First-principles data

PtNb in Amm2, +0.5% uniaxial strain parallel to [001] by r2SCAN+SOC -> volume 16.6 Å³ per atom
SnCu₂Te₃ in Imm2 by r2SCAN+SOC -> heat of formation -0.17 eV/atom [observed: SnCu2Te3 (phase not stated): formation enthalpy = -118.7 kJ/mol (298 K, EMF)]
HP-SnPdLa, +4.5% uniaxial strain parallel to [11-20] by r2SCAN meta-GGA -> lowest zone-center optical phonon frequency (negative if imaginary) 62.07 1/cm
InPt₆Ge in I-42m by r2SCAN meta-GGA -> heat of formation -0.35 eV/atom
CuAuSrGe₂ in I-4m2 by DFT-LDA -> lowest zone-center optical phonon frequency (negative if imaginary) 25.78 1/cm
Ga2At3 in I41/amd by HSE06 hybrid DFT (remark: doubtful: the k-mesh, or the interpolation on it, may be too coarse) -> density of states N(E) averaged over approximately E_F ± 0.2 eV 0.105 states/eV per atom
BiInCdMg in Pmmm, uniaxial [001] strain of -2.4%, laterally clamped by DFT (PBEsol) -> density of states N(E) averaged over approximately E_F ± 0.2 eV 0.413 states/eV per atom, average Fermi velocity 9.417 10⁵ m/s, strain-induced change in total energy 3.298 meV atom⁻¹, stress along the uniaxial loading direction (positive for tension) -1.710 GPa
InLuYF₇ in Amm2 by SevenNet-0 (machine-learned potential) -> volume 17.3 Å³ per atom
SnPd₂Au in I-4m2 by HISS+SOC -> density of states N(E) averaged over approximately E_F ± 0.2 eV 0.304 states/eV per atom, average Fermi velocity 9.886 10⁵ m/s
magnesium metasilicate (MgSiO₃) in Pmma by PBEsol+D3(BJ) (remark: doubtful: it includes the strain energy of another functional's geometry) -> total energy with respect to the Cmcm structure -14.27 meV atom⁻¹
3R-tantalum disulfide, biaxially strained by -1% in the (0001) plane by rVV10 -> lowest zone-center optical phonon frequency (negative if imaginary) 219.6 1/cm
NbMo7 in Im-3m by r2SCAN-L -> calculated energy gap 0.00 eV
La₂S₂Te in Immm by DFT (PBEsol) (remark: doubtful) -> mean κ_lat (T = 300 K) 3.124 W/m-K, Tr(κ_L)/3 at 300 K with zero isotopic mass variance 3.148 W/m-K
Cu₇Co in Fm-3m by r2SCAN meta-GGA (remark: not the ground state; doubtful) -> heat of formation 0.06 eV/atom
PbGe₈Si₃ in P3m1, [1-100]–[11-20] shear strain: +2.25% by r2SCAN meta-GGA (remark: without LO-TO splitting) -> highest optical phonon frequency at Γ 390 1/cm
trigonal selenium in P3₁21, biaxially strained by -3% in the (10-10) plane by PET-OMat-S+D3(BJ) (machine-learned potential) -> strain-induced change in total energy 5.995 meV atom⁻¹, mean in-plane stress σ_∥ (positive = tensile) -1.284 GPa
Al₂Sc₂InYN₆ in Cm, [001]–[010] shear strain: +4.5% by r2SCAN meta-GGA -> strain-induced change in total energy 11.93 meV atom⁻¹, σ_shear 7.616 GPa
Zn₂ScSb in I4/mmm, with the lattice vectors of ScAu₂Sb by WC -> calculated energy gap 0.00 eV
In₄CdP₄S in R3m by DFT-LDA -> calculated energy gap 0.30 eV
ScCaAs in P4/nmm by MACE-MPA-0 (machine-learned potential) -> heat of formation -0.94 eV/atom
Hg3PbS4 in P-43m by MS1 -> heat of formation -0.15 eV/atom
BiInRb₂Br₄Cl₂ in P1 by HSE06 hybrid DFT -> volume 39.6 Å³ per atom
strontium telluride (SrTe) in P6₃/mmc, at 1.5 GPa by PET-OMAD-S+D3(BJ) (machine-learned potential) -> volume 33.6 Å³ per atom
PbSbO₂Cl in Cmcm by DFT-LDA -> heat of formation -1.42 eV/atom
ScLuYb₆O₂ in Fm-3m by rev-vdW-DF2 (remark: doubtful: it includes the strain energy of another functional's geometry) -> heat of formation -1.16 eV/atom
V2Ag in Fmmm by DFT (PBEsol) -> volume 14.2 Å³ per atom
Ba2SrTiSn2O9 in P-3m1 by SevenNet-l3i5 (machine-learned potential) -> elastic stiffness constant C44 90.16 GPa, highest Γ-point phonon frequency of the simulation cell 734.2 1/cm, Poisson's ratio from the Hill-averaged bulk and shear moduli 0.245, longitudinal wave velocity of the polycrystalline aggregate 6.556 km/s, aggregate shear-wave velocity V_S 3.812 km/s, θ_D^el 524.0 K
LuIrSi3 in I4mm by HSE12s -> calculated energy gap 0.00 eV
ZnHgCd₂Se₄ in Amm2 by Stillinger-Weber (force field) -> volume 26.5 Å³ per atom
CuPtW in I4mm by r2SCAN+rVV10 -> density of states N(E) averaged over approximately E_F ± 0.2 eV 0.430 states/eV per atom, average Fermi velocity 5.144 10⁵ m/s, polarization-averaged intraband plasma energy 5.292 eV, ab-plane unscreened plasma frequency 5.786 eV, mean ρ_0 × λ over crystal directions 11.31 10⁻¹⁶ Ω m², resistivity–mean free path product in the basal plane 9.601 10⁻¹⁶ Ω m²
Pt₃Te₂ in R32 by HISS -> calculated energy gap 0.00 eV
TlInCd2F4Cl2 in I4mm by DFT-LDA -> m_e* 0.55 mₑ